Calculated properties

1. AuCu3Zn4 (P4/mmm), +3% shear strain between [100] and [001]: r2SCAN DOS within ~0.2 eV of E_F 0.242 states/eV per atom, strain-induced change in total energy 3.371 meV per atom, shear stress σ_s 2.599 GPa
2. rhombohedral LaFeO3 (R-3c), (0001) biaxial strain, ε = -2.4%: r2SCAN DOS within ~0.2 eV of E_F 0.280 states/eV per atom, spin polarisation in the vicinity of the Fermi level -25.27 %, maximum local spin moment 3.824 μB, strain-induced change in total energy 13.61 meV per atom, average in-plane stress (σ_xx + σ_yy)/2 (tensile > 0) -6.998 GPa; vs measured: unstrained LaFeO3 (Pnma): ordered moment 4.6 μB (for Fe)
3. Y3SiC (Pm-3m), with the lattice vectors of Sc3SiC: HSE06 DOS within ~0.2 eV of E_F 0.252 states/eV per atom
4. Co3Rh (Pm-3m): LDA DOS within ~0.2 eV of E_F 1.501 states/eV per atom, ⟨v_F⟩ 2.881 10⁵ m/s, spin polarisation in the vicinity of the Fermi level -38.22 %, maximum local spin moment 1.658 μB
5. Ga4NP2Sb (P3m1): LDA DOS within ~0.2 eV of E_F 0.121 states/eV per atom
6. CuAgZn2 (Fm-3m), on the lattice of PdAgZn2: PBEsol DOS within ~0.2 eV of E_F 0.248 states/eV per atom, ⟨v_F⟩ 13.80 10⁵ m/s, Drude plasma energy ħω_p averaged over directions 9.430 eV, ⟨ρλ⟩ (orientational average) 7.809 10⁻¹⁶ Ω m²
7. Sn2Si3 (Imm2), with the lattice vectors of Ge2Si3: PBEsol DOS within ~0.2 eV of E_F 0.100 states/eV per atom
8. HfIrSn (F-43m): HISS+SOC DOS within ~0.2 eV of E_F 0.885 states/eV per atom, ⟨v_F⟩ 3.262 10⁵ m/s